Simulation summary

| formula | case | method | remark | TS energy shift, covered minus clean surface, gas-referenced [eV] |
|---|---|---|---|---|
| CpRu(CO)2(C2H5)(ads) → CpRu(CO)2(C2H4)(ads) + H(ads) on Ru(10-15) at a C2H5 precoverage of 4.1 nm⁻² | in-plane cell area 1.69 nm² | rev-vdW-DF2 | this method missed its lab check on clean surfaces' barriers; it binds differently on the clean surface | 1.37 |